Simulation summary

TeSe [C2], phosphorus-on-tellurium substitution (site 2 of 2), 1 out of 18 by DFT (PBE) -> lattice constant a 13.42 Å, lattice constant b 4.403 Å, lattice constant c 7.828 Å, mean distance from the doped site to its 2 nearest neighbours 2.307 Å, change in volume per atom -2.155 %